Calculated properties

compound & symmetry & case & functional & result \\
\hline
RuOsP4 & #10 & (010) facet & r2SCAN+rVV10 & surface energy σ 2.2 J m⁻² \\
K2Pb2Si2O7 & #164 & - & r²SCAN & hole self-trapping energy 0.42 eV; hole polaron level depth (ε_pol − E_VBM) 1.26 eV \\
BaSc6Se9 & P-31m & - & r²SCAN & bulk modulus B 44 GPa \\
BiRuS & #14 & (100) facet & r²SCAN & surface energy σ 0.9 J m⁻² \\
Tl3SrHgTa3O14 & R-3m & - & DD-RSH-CAM with spin-orbit coupling & calculated band gap 2.4 eV \\
Zr4PtC3 & #194 & - & r²SCAN & modulus of rigidity (G) 112 GPa; elastic modulus 283 GPa \\
BaCa2Ru4Si4 & #107 & - & r²SCAN & formation energy -0.7 eV per atom \\
Mg3Ge2Nb2O12 & #2 & - & r2SCAN+U & net magnetic moment μ 0.0 μ_B/atom \\